DFT results

We ran r²SCAN on Zn2CdSeTe2 (Cm, #8) and found that its volume per atom is 28.5 Å³/atom.

We ran MACE-MPA-0 (machine-learned potential) on AlGa2BN4 (Cm, #8) and found that its volume per atom is 9.9 Å³/atom.

We ran PET-OMat-S (machine-learned potential) on Ga4Cr (C2/m, #12) (-2% biaxial strain in the (001) plane) (remark: doubtful: it relaxed to a cell whose proportions differ from the given one's by over 8%) and found that its volume per atom is 15.0 Å³/atom.

When NbHf2TaSi4 (Pmmm, #47) is calculated with PBEsol, the volume per atom is 16.2 Å³/atom.